DFT results

RuIr [P4/mmm], neutral H interstitial, 32-atom cell, Ir-rich
functional: DFT (PBE)
remark: doubtful: it includes the strain energy of another functional's geometry
defect formation energy: 0.45 eV

P4TlY3Zn [P-43m], neutral yttrium vacancy, pure-element reservoirs, 36-atom supercell
functional: MACE-MPA-0 (machine-learned potential)
defect formation energy: 4.74 eV

Al2NbRu4Ti [R-3m], neutral aluminum vacancy, pure-element reservoirs, 32-atom supercell
functional: DFT (r2SCAN)
remark: doubtful: it includes the strain energy of another functional's geometry
defect formation energy: 5.49 eV

hexagonal ReB2 [P63/mmc], neutral O interstitial, 54-atom cell, Re-rich
functional: MS2
remark: doubtful: it includes the strain energy of another functional's geometry
defect formation energy: 2.82 eV

YAuPb [F-43m], neutral Y-on-Pb antisite, 24-atom cell, from the pure elements
functional: DFT (r2SCAN)
defect formation energy: 1.37 eV

W2NiCuAl4 [P4/mmm], neutral Ni-on-Cu antisite, 32-atom cell, from the pure elements
functional: SevenNet-0 (machine-learned potential)
defect formation energy: -0.52 eV

ordered GaTe0.5Se0.5, neutral selenium-on-tellurium antisite defect in a sheet, pure-element reservoirs, 36-atom supercell
functional: DFT-LDA
remark: doubtful: it includes the strain energy of another functional's geometry
defect formation energy: -0.46 eV

rock-salt NSc, neutral interstitial hydrogen, 32-atom supercell, Sc-rich conditions
functional: PET-OMAD-S (machine-learned potential)
defect formation energy: 0.80 eV

t-Se, neutral interstitial lithium, pure-element reservoirs, 27-atom supercell
functional: DFT (PBEsol)
defect formation energy: -0.53 eV

C15 CaAl2 [Fd-3m], neutral Al vacancy, 24-atom cell, Al-rich
functional: DFT (r2SCAN)
defect formation energy: 1.48 eV

ordered Cd0.75Zn0.25Se0.5Te0.5 [P3m1], neutral cadmium-on-selenium antisite defect (next to 3 Cd and 1 Zn), pure-element reservoirs, 32-atom supercell
functional: DFT (r2SCAN)
remark: doubtful
defect formation energy: 3.84 eV

ordered AlP0.25As0.75 [Amm2], neutral arsenic vacancy (site 2 of 2), pure-element reservoirs, 32-atom supercell
functional: DFT (PBE)
defect formation energy: 3.91 eV

GaLi [Fd-3m], neutral lithium vacancy, 32-atom supercell, Li-rich conditions
functional: PET-OMat-S (machine-learned potential)
defect formation energy: 0.07 eV

B13C2 [R-3m], neutral C-on-B antisite (next to 5 B and 1 C), 30-atom cell, C-rich
functional: DFT (r2SCAN)
defect formation energy: 0.01 eV

ordered Ta0.5Nb0.5C [P3m1], neutral tantalum-on-niobium antisite defect, pure-element reservoirs, 36-atom supercell
functional: DFT (PBE)
remark: doubtful: it includes the strain energy of another functional's geometry
defect formation energy: -0.09 eV

AsGa3PSb [Imm2], neutral antimony vacancy, pure-element reservoirs, 30-atom supercell
functional: DFT (PBEsol)
defect formation energy: 1.68 eV